Simulation summary

Compound, Symmetry, Method, Electron density of states mass [m_e], Effective density of conduction states at 300 K [per cm³], Distance to the next conduction band of its spin [eV], Distance to the conduction bottom of the other spin [eV], Hole mass [m_e], Hole density of states mass [m_e]
V3O4F2, Pc, r2SCAN+U, 1.8, 6e+19, 0.10, 1.28, 6.1, 7.9